Task: estimate the PET-MAD-S 1.6 (machine-learned potential) result for Cd3HgTe4 (Amm2).
Answer: cell volume per atom 37.2 Å³ per atom